Simulation summary

When PtCuSb2 (space group P-3m1, #164) is calculated with WC, the enthalpy of formation is -0.2 eV per atom.
We ran LDA on Sc4Sb3S (space group Cmmm, #65) and found that its enthalpy of formation is -1.3 eV per atom.
When AlSiTe3 (space group P-31m, #162) is calculated with optPBE-vdW, the enthalpy of formation is -0.3 eV per atom.
When SrCaSSe (space group R3m, #160) is calculated with PET-OMat-S+D3(BJ) (machine-learned potential), the enthalpy of formation is -2.2 eV per atom.
We ran RPA@r2SCAN on RhPt3B4 (space group C222, #21) and found that its enthalpy of formation is -0.1 eV per atom.
When Rb2HfCl4Br2 (space group I4/m, #87) is calculated with HSE (remark: doubtful: it includes the strain energy of another functional's geometry), the enthalpy of formation is -2.0 eV per atom.
We ran vdW-DF-C09 on MoCu (space group Amm2, #38) (remark: doubtful: it includes the strain energy of another functional's geometry) and found that its enthalpy of formation is 0.3 eV per atom.
When Sb2AlP2As (space group P-3m1, #164) is calculated with GGA-PBEsol, the enthalpy of formation is 0.0 eV per atom.
When Cd4SSe2Te (space group Pmm2) is calculated with r²SCAN, the enthalpy of formation is -0.7 eV per atom.
When MgHfNi4 (space group F-43m, #216) is calculated with HSE, the enthalpy of formation is -0.3 eV per atom.
When LuSbBr6 (space group C2) is calculated with PBEsol+D3(BJ), the enthalpy of formation is -1.7 eV per atom.
When La4Ir4NiPd (space group C2/m, #12) is calculated with r²SCAN, the enthalpy of formation is -0.7 eV per atom.
We ran GGA-PBEsol on Sc3Au2Sn3 (space group P-62m, #189) and found that its enthalpy of formation is -0.7 eV per atom.
We ran OFR2 on MgP4O8 (space group P-1) (remark: doubtful: it includes the strain energy of another functional's geometry) and found that its enthalpy of formation is -1.4 eV per atom.
When CaSnO3 (space group R-3) is calculated with HSE, the enthalpy of formation is -2.3 eV per atom.
We ran HSE on TaPt (space group P4/mmm, #123) (remark: doubtful: it includes the strain energy of another functional's geometry) and found that its enthalpy of formation is -0.8 eV per atom.